First-principles data

Formula  Case  Theory  Isotropic hyperfine parameter a for ¹¹B [MHz]  Dipolar hyperfine coupling T of ¹¹B (A∥ = a_iso + 2T) [MHz]  ¹¹B quadrupolar coupling constant C_Q [MHz]  Integrated spin magnetization in the atom's Voronoi volume [electrons]
hexagonal boron nitride  Va_B–Si_B center, at the measured lattice, charge -1, spin 1/2, about C1 symmetry, nucleus: B with 3 N at 1.40 to 1.47 Å, 1.4 Å from the atom with the most spin  DD-PBE0 on HSE06 geometries  -8.92  4.91  3.57  -0.003